Simulation summary

crystal	space group	method	result
thallium oxide TlO	R-3m, rhombohedral	HSE06	calculated smallest direct band-gap energy Eg,dir 0.98 eV
lutetium copper telluride LuCuTe2	P3m1, trigonal	r2SCAN+D4	heat of formation -0.96 eV atom⁻¹
KLaCu2Sb2	C2/m	LDA	cell volume per atom 24.4 Å³ per atom
SrB2OF6	C2/c, monoclinic	PBE	volumetric mass density 3.22 g/cm3; energy of cohesion 5.56 eV atom⁻¹
Np-Ir compound NpIr3	Pm-3m, cubic	r2SCAN	net spin moment 0.00 μB/atom
Y(OH)2F	P21/m, monoclinic	DD-r2SCANH with spin-orbit coupling	calculated electronic band gap 8.56 eV
iron technetium oxide Fe3TcO6	P1, triclinic	r2SCAN+U	largest local moment 3.87 μB; magnetization 0.33 T
Cu4Be3B3S10	C2, monoclinic	PBE	net spin moment 0.04 μB/atom